{"formula": "monoclinic Li5RuO4", "sg": "C2/m", "xc": "LDA", "formation energy [eV per atom]": -1.9}
{"formula": "WO2", "sg": "I41/amd", "experimental value": "WO2 (monoclinic, P21/c): formation enthalpy = -589.5 kJ/mol (298 K)", "xc": "rMS-RPBEl", "formation energy [eV per atom]": -1.4}
{"formula": "monoclinic Ti2Se3", "sg": "P21/m", "xc": "r2SCAN", "formation energy [eV per atom]": -1.4}
{"formula": "tetragonal TiW5Al2", "sg": "P-4m2", "xc": "HSE06", "formation energy [eV per atom]": -0.1}